Computed values

ωB97X-D3(BJ) gives the isolated-molecule (gas-phase) reaction Nb(N(CH3)2)5 + HCOOH → Nb(N(CH3)2)4(HCOO) + HN(CH3)2 a Nb–N bond distance (reacting bond, first reactant) of 2.03 angstrom, a Mayer's bond order for the reacting niobium-nitrogen bond in the first-listed reactant of 0.93, a Nb Hirshfeld charge (first reactant) of 0.85 e, a bond distance d(H–O) (reactant 2, reacting bond) of 0.97 angstrom and a H–O Mayer bond order in the second reactant (reacting bond) of 0.95.

ωB97X-D3(BJ) gives the reactant complex of the gas-phase ligand exchange Nb((CH3)3CN)(N(CH3)2)3 + Zn(C2H5)2 → Nb((CH3)3CN)(N(CH3)2)2(C2H5) + Zn(N(CH3)2)(C2H5) (singlet) a distance between the Nb and N atoms whose bond is broken in the reaction of 2.03 angstrom, a MBO of the Nb–N bond that breaks in the reaction of 0.73, a distance between the Zn and C atoms whose bond is broken in the reaction of 2.00 angstrom, a MBO of the Zn–C bond that breaks in the reaction of 1.01, a r_Nb–C (bond formed during the reaction) of 3.78 angstrom and a MBO of the Nb–C bond that forms in the reaction of 0.00.